Computed values

At the PBE0-D3(BJ)//ωB97X-D3(BJ) level, the gas-phase dissociative ionization e⁻ + SiCl3(NEt2) → SiCl3⁺ + NEt2 + 2 e⁻ (remark: not checked against measurements) shows a thermochemical threshold energy at 0 K of 11.89 eV.
At the PBEsol on HSE06 geometries level, O on N's site next to a vacancy of N in Si2N2O in Cmc21 (charge +1, spin 1/2, about C1 symmetry, nucleus: Si with 1 O at 1.63 Å and 1 N at 1.74 Å, 2.56 Å from the atom with the most spin) (remark: this charge is never the stable one) shows a net spin on the atom (in its Voronoi cell) of 0.224 electrons.
According to r2SCAN, oxygen interstitial (O_i) in a-In-Ga-Zn-O with In:Ga:Zn = 3:1:1 (charge 0, as a peroxide ion, with O bonded to In at 2.16 Å, In at 2.19 Å, and O bonded to In at 2.16 Å, In at 2.19 Å, Zn at 2.48 Å) (remark: a learned potential made the glass) has a O-O bond length of 1.464 Å, a highest harmonic wavenumber of the defect's atoms, with the host held of 896 cm-1 and a mean Bader charge of that O of -0.71 e.
According to rev-vdW-DF2//r2SCAN+rVV10, the reaction CH3* + H* → CH4(g) (recombinative desorption) at the two atoms of one dimer (Si-CH3 and Ge-H) on Si(001)-(2×1), bare except at the reaction site (2.36 nm² cell) (remark: r2SCAN+rVV10 missed its lab check on barriers; a higher saddle may lie on the way; other bonds change too; the surface rearranged as it relaxed) has an activation barrier of 2.12 eV and a reverse barrier (from the adsorbed products) of 1.14 eV.
According to r2SCAN+rVV10, a wurtzite Al0.67Sc0.33N(0001) film sandwiched between two Al(111) electrodes under short-circuit boundary conditions (8 cation planes thick, ordered alloy with zigzag chains of the rarer cation, fcc Al strained to fit the film, abrupt single-domain model, with 1/3 N removed and 1/3 O added for each outermost cation at its top interface, polarized away from the top interface, planes counted from the interface that the polarization points away from) (remark: not checked against measurements) has a mean cation Bader charge in cation plane 7 of 2.23 e and a mean cation Bader charge in cation plane 8 of 2.05 e.
According to RPBE//rev-vdW-DF2, decomposition of surface-bound Ru(CO)2 to Ru(CO)* and CO* on Ru/Si-terminated CsCl-type RuSi (110) has an activation barrier from the adsorbed reactant of 0.77 eV.
At the r2SCAN+rVV10 level, wurtzite GaN alloyed with Sr and Zr at 4.17% and 4.17% of the cation sites, respectively (stress-free, one quasi-random Ga44Sr2Zr2N48 cell) shows an effective coordination number of N of 3.8 and a mean bond length of N of 1.957 Å.
At the HSE06 ΔSCF on r2SCAN+rVV10 geometries level, a C atom (in C2H8NSi; bonded to 3 H and N; one of 2 alike) of the adsorbed product of the step O-SiH(NMe2)2* → O-SiH2(NMe2)* + MeN=CH2 (earlier: SiH(NMe2)3 binds at O-H and loses NMe2 as HNMe2) on silanol-terminated SiO2 (α-cristobalite, (101) face) with 4.9 single ≡Si–OH sites per nm² (coverage 0.61 per nm²) (remark: its lab check passed, but had no case like this; the product may have lower forms) shows a core-level C 1s binding energy (from the vacuum level of the adsorbate-free surface, calibrated to one measured line) of 291.41 eV.
At the r2SCAN level, an O atom (bonded to 1 In, 2 Ga and 1 Zn at 1.84 to 2.39 Å) in a-InGaZnO4 cooled at a rate of 3 × 10¹² K/s (defect-free, quenched sample 1) (remark: such values missed their lab check; a learned potential made the glass) shows a quadrupole coupling C_Q of ¹⁷O of 3.20 MHz and a field-gradient asymmetry η of 0.87.
According to r2SCAN+rVV10, wurtzite GaN alloyed with Ca and Ta at 33.3% and 16.7% of the cation sites, respectively (stress-free, one quasi-random Ga24Ca16Ta8N48 cell) has a density of 5.560 g/cm³, an effective polar phonon frequency (perpendicular to c) of 421 cm-1 and an effective polar phonon frequency (along c) of 389 cm-1.
At the HSE06 level, the Ta_Hf defect in monoclinic HfO2 in P2_1/c, no. 14 (charge 0, spin 1/2, about C1 symmetry, nucleus: Hf with 7 O at 2.04 to 2.26 Å, 3.29 Å from the atom with the most spin) (remark: hardly checked against measurements for such a metal; the isotropic part lacks core polarization) shows a principal ¹⁷⁷Hf hyperfine value (smallest in size) of 6.59 MHz, a principal ¹⁷⁷Hf hyperfine value (middle in size) of 6.99 MHz and a principal ¹⁷⁷Hf hyperfine value (largest in size) of 7.57 MHz.
At the PBEsol level, the step along [1-10] on the (110) surface of Mo in Im-3m, no. 229 (unreconstructed, one layer high, from the vicinal (5 5 -2) surface with terraces 7.8 Å wide, for the Mo atom with 7 neighbours within 3.25 Å) shows an outward displacement from the bulk site (normal to the vicinal surface) of -0.21 Å, a mean change in its bond lengths from the bulk of -4.0 % and a centre of its occupied d states (relative to the Fermi level) of -2.07 eV.
According to ωB97M-V/SMD//B3LYP-D4 with no outer waters, aqueous [Ru(OH)4(H2O)2] (octahedral, triplet) has a HOMO energy of -9.593 eV, a LUMO energy (may be a diffuse state) of -0.676 eV, a continuum solvation energy of -168.4 kJ/mol and a dipole moment of 7.55 D.
According to ωB97M-V//ωB97X-D3(BJ), the gas-phase dissociation IrI(CO) → Ir(CO) + I (remark: not checked against measurements; a ground state's spin is unsure) has a bond dissociation energy at 0 K of 2.33 eV.
According to PBE0-D3(BJ)//ωB97X-D3(BJ), the reaction GaCl2I(g) + e⁻ → GaClI⁻(g) + Cl(g) (remark: not checked against measurements) has a thermochemical threshold energy at 0 K of 0.94 eV.
According to ωB97M-V/SMD//B3LYP-D4, the first transition state in the aqueous cleavage of the B-O bond of [B(OH)F2-OSiH3]⁻ (a cluster model of borosilicate glass) by acid hydrolysis with H3O⁺ (3 further explicit waters, etchant at 1 mol/L, dissociative path; at this point: B-O breaks) has a B-O Wiberg bond order (bond to the leaving group) of 0.20, an intrinsic atomic orbital charge on the central B of 1.07 e and an intrinsic atomic orbital charge on the leaving O of -0.84 e.
At the optB88-vdW//r2SCAN+rVV10 level, the reaction Mo(CO)5* + H2 → Mo(CO)5(H2) (which leaves the surface) on β-Si3N4(0001) with 6.0 OH and 6.0 NH per nm², carrying the product of Mo(CO)6 → Mo(CO)5* + CO (1.50 nm² cell) (remark: not checked against measurements; the saddle may be that of another motion; the slab has a lower form) shows an activation barrier (from the adsorbed state) of 0.65 eV and a transition-state energy (relative to the separated reactants) of 0.54 eV.
At the RPBE//rev-vdW-DF2 level, CH3OH* → CH3O* + H* on EtCp-precovered Ru(0001) (1.3 EtCp/nm²) (1.59 nm² cell) (remark: not checked against measurements) shows a reaction energy (each species adsorbed separately) of -0.05 eV.
At the HISS level, nitrogen vacancy near the Si3N4/Si(001) interface (3.2 Å into the amorphous Si3N4 from interface 1, at a site bonded to 3 Si) (remark: one site in one model; a metastable level in HSE06; the defect moves or rebonds away from this site; the same calculation in HSE06 missed its lab check) shows a transition level above valence band of Si (0/-1) of 0.72 eV.
According to rev-vdW-DF2, an adsorbed Cu2 cluster on fully passivated Si(100)-(2×1) with one Si–OH and one Si–H bond per dimer and every OH on the same side of the dimer row (unreacted with the surface) (remark: the same calculation in r2SCAN+rVV10 missed its lab check; an atom lies within the surface) has an energy of the heaped or upright form less the flat-lying form of 0.38 eV.
According to PBEsol ΔSCF on HSE06 geometries, a Zn atom (bonded to 1 H at 1.90 Å and 3 O at 1.91 to 1.99 Å; bonded to the added H; 1.1 Å into the amorphous InGaZnO4 from the interface) at an O vacancy with added H (charge +1; 0.4 Å into the amorphous SiO2 from the interface) in a stack of amorphous SiO2 on amorphous InGaZnO4 (remark: atoms' shifts narrowly missed their lab check; one small model of the interface) has a core-level Zn 2p binding-energy shift (relative to the same atom without the defect) of 0.66 eV, an initial-state part of the Zn 2p shift (relative to the same atom without the defect) of 0.77 eV and a final-state (screening) part of the Zn 2p shift (relative to the same atom without the defect) of -0.11 eV.
According to transition-state theory on optB88-vdW//r2SCAN+rVV10, the reaction MoOCl4 → MoOCl3* + Cl* at a full inhibitor layer of butylphosphonic acid (bound by BuPO3H2 → PC4H10O3* + ½ H2; 5.6 per nm²) on clean TiN (100) facet (1.78 nm² cell, gas at 10 Pa) (remark: not checked against measurements; a surface atom is drawn up, over an unknown barrier; each molecule is taken to wait as the bound ion; from a constrained structure, not a true saddle; its electronic state is in doubt; the adsorbed precursor is ionized, so this holds only at about one per cell; with estimated vibrations) has a Arrhenius activation energy of the reaction from the adsorbed state (400 °C) of 6.21 eV and a log10 of the rate constant of the reaction from the adsorbed state in s⁻¹ (400 °C) of -35.6.
At the r2SCAN level, the Fe_Hf defect in HfZrO4 (hafnium zirconium oxide) in Pc, no. 7 (an ordered alloy, in its lowest form at each charge) (remark: the supercell may bias an open shell's anisotropy; not checked against measurements) shows a lowest principal value of the elastic dipole (positive if it expands the crystal) (charge -2, Fermi level at the valence band top) of 0.0 eV, a middle principal value of the elastic dipole (positive if it expands the crystal) (charge -2, Fermi level at the valence band top) of 6.9 eV and a highest principal value of the elastic dipole (positive if it expands the crystal) (charge -2, Fermi level at the valence band top) of 7.3 eV.
At the HSE06 (partly with r2SCAN force constants) + T-matrix and Boltzmann transport level, the H_i defect in cubic GaP (charge -1, no free-carrier scattering, 1e20 defects/cm³, 300 K, relaxation-time approximation) (remark: the same calculation in r2SCAN missed its lab check on dopants that give free carriers; the defect's scattering is probably a little low; may not be converged in the phonon mesh) shows a phonon frequency (below which 50% of the heat is carried) of 1.4 THz and a phonon mean free path (below which 50% of the heat is carried) of 560 nm.
At the PBE0-D3(BJ) level, the gas-phase reaction Cu(acac)(PF3) → Cu(acac) + PF3 (acac: acetylacetonato) shows a Cu-P distance to the leaving ligand in the reactant of 2.063 Å, a total Wiberg-Mayer bond order to the leaving ligand of 0.66, a relaxed force constant of the bond that breaks of 205 N/m, a Bader charge on the leaving ligand in the reactant of 0.05 e and an electronic dissociation energy to unrelaxed fragments of 166 kJ/mol.
According to PBEsol, Zn at the coincidence-site-lattice (CSL) interface of Cu(111) and trigonal Ta2N(0001) with Ta termination (one solute atom per 0.72 nm², matched at 13:9 surface cells, rotated by 13.9°, Ta2N strained by -1.2% and -1.2%) (remark: the same calculation in r2SCAN missed its lab check; an idealized interface, with no sites tried inside the Ta2N; the conductor would break within itself first) has a Rice-Wang change in the work of separation per solute atom (negative if embrittling) (solute on the Cu fracture surface) of -0.19 eV.
According to r2SCAN ΔSCF on r2SCAN+rVV10 geometries, a surface Cu atom (bonded to 9 Cu, and to Sn of the adsorbate; level with the adsorbate-free surface's top heavy atom; one of 2 alike) beside reacted SnCl4 (split into Cl2Sn (on Cu) and 2 × Cl (on Cu)) on pristine copper (111) substrate (coverage 1.14 per nm²) (remark: its lab check passed, but had no case like this; other products may be lower) has a core-level Cu 2p3/2 binding energy (from the Fermi level, calibrated to one measured line) of 932.90 eV, a core-level Cu 2p3/2 binding-energy shift (relative to the substrate's own line) of 0.10 eV, an initial-state part of the Cu 2p3/2 shift (relative to the substrate's own line) of 0.03 eV and a final-state (screening) part of the Cu 2p3/2 shift (relative to the substrate's own line) of 0.07 eV.
According to PBE0-D3(BJ)//ωB97X-D3(BJ), the product complex of the gas-phase ligand exchange TaI5 + Al(C2H5)3 → Ta(C2H5)I4 + Al(C2H5)2I (singlet) (remark: not checked against measurements) has an enthalpy at 298 K relative to the separated reactants of -115.6 kJ/mol.
According to rev-vdW-DF2, *NH3 + *Br → *NH2 + *HBr over Si-terminated TiSi(210) (cell axes b < c < a) has a N-H distance in the transition state (breaking bond) of 1.67 Å, a H-Br distance in the transition state (forming bond) of 1.56 Å, a magnitude of the transition state's imaginary frequency (rigid slab) of 350 cm-1, a net Bader charge on the adsorbate in the transition state of -0.74 e and a zero-point correction to the forward barrier of -0.17 eV.
According to LAK on r2SCAN geometries, a Ga atom (bonded to 4 O; 3.29 Å from the defect) at interstitial H (charge -1; as a hydroxyl; nearest metals Ga at 2.5 Å, In at 2.8 Å, Zn at 2.8 Å, Zn at 3.2 Å and Ga at 3.3 Å) in a-In–Ga–Zn–O with cation ratio In:Ga:Zn = 3:1:2 (remark: such values missed their lab check; a learned potential made the glass; it may ionize in a larger cell; metals trap two of the electrons, and in HSE06 such forms are almost never as stable as charge +1) has a quadrupole coupling C_Q of ⁷¹Ga of -17.9 MHz.
At the transition-state theory on optB88-vdW//r2SCAN+rVV10 level, the reaction [C4H9S]* + Ru(tmm)(CO)3 → [C4H9S]Ru(tmm)(CO)2* + CO (Ru(tmm)(CO)3 = tricarbonyl(trimethylenemethane)ruthenium) at a full inhibitor layer of butanethiol (bound by BuSH + OH* → C4H9S* + H2O; 2.7 per nm²), less one molecule per cell, on amorphous TiO2 with 4.1 OH per nm² (1.46 nm² cell, gas at 10 Pa) (remark: not checked against measurements; from a constrained structure, not a true saddle; one patch of a glass that a learned potential made; with estimated vibrations) shows a log10 of the net rate per site in s⁻¹, ignoring competing reactions (150 °C) of -2.9, a log10 of the net rate per site in s⁻¹, ignoring competing reactions (250 °C) of -2.5 and a log10 of the net rate per site in s⁻¹, ignoring competing reactions (350 °C) of -2.2.
According to ωB97M-V//ωB97X-D3(BJ), the gas-phase dissociative ionization e⁻ + Ru(allyl)Br(CO)2 → RuBr(CO)2⁺ + allyl + 2 e⁻ (remark: not checked against measurements) has a thermochemical threshold energy at 0 K of 10.90 eV.